{"formula": "Mg/Hf co-substituted wurtzite Al₀.₆₇Sc₀.₃₃N with cation-site fractions of 2.08% Mg and 2.08% Hf", "case": "unstressed, one Al₃₀Sc₁₆HfMgN₄₈ SQS, +P to −P along the lowest unconstrained path located, 48 f.u. switched", "xc": "HSE06 on r²SCAN+rVV10 geometries", "calculated band gap (at the transition state) [eV]": 2.8}
{"formula": "gadolinium-doped Hf₀.₅Zr₀.₅O₂ in the polar Pca2_1 phase, Gd on 6.25% of cation sites with compensating V_O on 1.56% of O sites", "case": "lattice-matched to the polar phase's (001) plane under 0% biaxial strain, own minimum-energy orientation, cation disorder from a single Hf₁₅Zr₁₅Gd₂O₆₃ SQS", "xc": "DFT (LDA)", "remark": "not checked against measurements; 4f levels left out", "calculated band gap (counting any defect levels) [eV]": 3.3}
{"formula": "polar orthorhombic (Pca21) Hf0.5Zr0.5O2 with Sr on 6.25% of the cation sites and compensating vacancies on 3.12% of the O sites", "case": "(111) film at -2% biaxial strain, one quasi-random Hf15Zr15Sr2O62 cell", "xc": "DFT-PBEsol", "remark": "not checked against measurements", "calculated band gap (counting any defect levels) [eV]": 3.7}
{"formula": "tetragonal (P42/nmc) Hf0.5Zr0.5O2 with Ge on 6.25% of the cation sites", "case": "clamped to the polar phase's (001) plane at +2% biaxial strain, in its own lowest orientation, one quasi-random Hf15Zr15Ge2O64 cell", "xc": "HSE06 on r²SCAN+rVV10 geometries", "remark": "not checked against measurements; the tetragonal cell is distorted, and is tetragonal only on average", "calculated band gap (counting any defect levels) [eV]": 5.8}
{"formula": "the 180° domain wall on (110) in polar orthorhombic (Pca21) Hf0.5Zr0.5O2", "case": "with the tetragonal pattern kept and the polar layers shifted by half a cell, cations ordered in planes that alternate along b", "xc": "HSE06 on r²SCAN+rVV10 geometries", "remark": "not checked against measurements", "calculated band gap (of a single domain, on the supercell's k-mesh) [eV]": 5.7, "calculated band gap (with the walls, on the supercell's k-mesh) [eV]": 5.5, "valence band edge relative to a single domain's [eV]": 0.15, "conduction band edge relative to a single domain's [eV]": -0.06}
{"formula": "wurtzite AlN with Ga on 16.7% of the cation sites and Gd on 16.7% of the cation sites", "case": "stress-free, one quasi-random Al32Ga8Gd8N48 cell", "xc": "DFT-PBEsol", "remark": "the same calculation in HSE06 missed its lab check; 4f levels left out", "calculated band gap (counting any defect levels) [eV]": 2.6}
{"formula": "α-PbO2-type TiO2 with 1 Er for Ti and 1 Ta for Ti in 8 formula units", "case": "lowest arrangement found, stress-free, space group C2", "xc": "HSE06 on r²SCAN+rVV10 geometries", "remark": "not checked against measurements; the α-PbO2-type cell is partly reconstructed; the α-PbO2-type cell's phonons weren't tested; 4f levels left out", "calculated band gap [eV]": 4.4}
{"formula": "scandium-doped tetragonal ZrO₂ (space group P42/nmc) with Sc on 6.25% of its cation sites and compensating vacancies on 1.56% of its O sites", "case": "lattice-matched to the polar phase's (111) plane under +1% biaxial strain, own minimum-energy orientation, cation disorder from a single Zr₃₀Sc₂O₆₃ SQS", "xc": "HSE06 on r²SCAN+rVV10 geometries", "remark": "not checked against measurements", "calculated band gap (counting any defect levels) [eV]": 5.6}